Formula	System	Method	Remark	Segregation energy from a substitutional site in bulk RhAl (negative if bound) [eV]
substitutional Ru on the Rh site at the Σ3 (112)[1$\bar{1}$0] symmetric tilt grain boundary of CsCl-type RhAl	substitutional at the most open Rh site, one solute per 0.87 nm²	r2SCAN meta-GGA	not checked against measurements	0.24